| Formula | Space group | Functional | Remark | Result |
|---|---|---|---|---|
| CsRb2CaF5 | Immm | r2SCAN | - | computed least direct gap 6.50 eV |
| K3Ba2CeO6 | C2/m | HSE06 | - | computed least direct gap 0.45 eV |
| tetragonal AcO₈PaSi₂ | I4̄m2, No. 119 | HSE06 | - | computed least direct gap 4.30 eV; computed band gap with spin-orbit coupling 3.93 eV; computed least direct gap with spin-orbit coupling 3.96 eV |
| rhombohedral AuK₃Se₂ | R3̄c, No. 167 | HSE06 | - | computed least direct gap 3.27 eV; computed band gap with spin-orbit coupling 3.02 eV; computed least direct gap with spin-orbit coupling 3.12 eV |
| hexagonal H₃NO₆Ra₂ | P6̄2m, No. 189 | HSE06 | - | computed least direct gap 4.32 eV; computed band gap with spin-orbit coupling 4.15 eV; computed least direct gap with spin-orbit coupling 4.15 eV |
| rhombohedral AgSSbSe | R3m, No. 160 | HSE06 | - | computed least direct gap 1.88 eV; computed band gap with spin-orbit coupling 1.44 eV; computed least direct gap with spin-orbit coupling 1.56 eV |
| RbLi2AsSe4 | I-42m | HSE06 | - | computed least direct gap 1.91 eV; computed band gap with spin-orbit coupling 1.87 eV |
| triclinic C₇H₄FeN₃O₂S₂ | P1̄, No. 2 | HSE06 | - | computed least direct gap 3.29 eV |
| monoclinic Cr₅CsSe₈ | C2/m, No. 12 | HSE06 | - | computed least direct gap 1.21 eV |
| monoclinic C₁₀H₁₀N₂O₃ | P2₁, No. 4 | HSE06 | - | computed least direct gap 4.66 eV; computed band gap with spin-orbit coupling 4.64 eV |
| monoclinic LaPu₂Se₆Tl₃ | C2/m, No. 12 | r2SCAN+rVV10 | - | computed least direct gap 0.85 eV; computed band gap with spin-orbit coupling 0.77 eV |
| trigonal BiCaCl₆Cs | P312, No. 149 | r2SCAN+rVV10 | - | computed least direct gap 4.54 eV; computed band gap with spin-orbit coupling 3.34 eV |
| CaMnSi | P4/nmm | r2SCAN | - | computed least direct gap 0.14 eV |
| monoclinic Ba₂NdO₆W | C2/m, No. 12 | HSE06 | 4f levels left out | computed least direct gap 0.99 eV |
| monoclinic Ag₂BaF₈Ir | P2/m, No. 10 | r2SCAN | - | computed least direct gap 0.22 eV |
| rhombohedral Cl₈Mg₃Zn | R3̄m, No. 166 | HSE06 | - | computed least direct gap 5.92 eV; computed band gap with spin-orbit coupling 5.92 eV |